the protolytic ligand substitution of WCl₆(g) with CH₃C(O)OH(g) that produces W(CH₃C(O)O)Cl₅(g) and releases HCl(g) was studied in transition-state theory with Eckart tunneling on ωB97M-V//ωB97X-D3(BJ) (remark: this method missed its lab check on rates; part of the path wasn't followed, so the barrier may be higher), where its common logarithm of the limiting high-pressure reaction probability per collision at 100 °C equals -15.3, its common logarithm of the limiting high-pressure reaction probability per collision at 200 °C equals -13.2, its common logarithm of the limiting high-pressure reaction probability per collision at 300 °C equals -11.8 and its common logarithm of the limiting high-pressure reaction probability per collision at 400 °C equals -10.8.